First-principles data

crystal & space group & case & functional & remark & result \\
\hline
Ta4V3Rh & P4/mmm & - & DFT-HSE06 & - & density of states within about 0.4 eV of the Fermi energy 0.855 states/eV per atom \\
NaReF6(110) surface & Fm-3m & 8.9 Å slab & r2SCAN+D3(BJ)-ATM & - & magnetic moment 0.25 Bohr magnetons per atom \\
Sr2Cu & Pnma & - & DFT-r2SCAN & - & volume per atom 38.7 Å3/atom \\
Mn2Co3Ge & P-3m1 & - & DFT-r2SCAN & doubtful: it includes the strain energy of another functional's geometry & heat of formation -0.26 eV atom⁻¹ \\